zirconium boride ZrB12 (Fm-3m, No. 225), (001) facet, 3.7 Å thick film
functional: optB88-vdW
D(E) averaged from about 0.2 eV below to about 0.2 eV above EF: 0.505 states/eV per atom